Calculated properties

Formula, System, Theory, Remark, Result
a free-standing (110) film of 12 cation layers cut from tetragonal (P42/nmc) Hf0.5Zr0.5O2, "indexed on a 3.6 × 3.6 × 5.2 Å cell, Hf and Zr in alternate planes, bare", r²SCAN+rVV10, this method missed its lab check; it may have no barrier to the lower form; only metastable, cation layer 7–8 spacing change vs. bulk (layer 1 on the higher-E_vac side) 0.2 %; cation layer 8–9 spacing change vs. bulk (layer 1 on the higher-E_vac side) 1.4 %; cation layer 9–10 spacing change vs. bulk (layer 1 on the higher-E_vac side) 2.0 %; cation layer 10–11 spacing change vs. bulk (layer 1 on the higher-E_vac side) 4.8 %; cation layer 11–12 spacing change vs. bulk (layer 1 on the higher-E_vac side) 5.2 %
unsupported (101) nanosheet comprising 8 cationic layers of orthorhombic Pca21-HfO₂, "polar axis along c, under +1.5% biaxial strain, clean surfaces", r²SCAN+rVV10, this method missed its lab check; it may have no barrier to the lower form; only metastable, bulk-referenced out-of-plane strain between cation planes 7 and 8 (labeled from the face with positive bound polarization charge) -14.2 %
unsupported (011) nanosheet comprising 8 cationic layers of orthorhombic Pca21-ZrO₂, "top and bottom surfaces each with 3 NH replacing oxygen per 38 Å² cell, polar direction c", r²SCAN+rVV10, not checked against measurements; it may have no barrier to the lower form; only metastable, bulk-referenced out-of-plane strain between cation planes 7 and 8 (labeled from the face with positive bound polarization charge) -11.7 %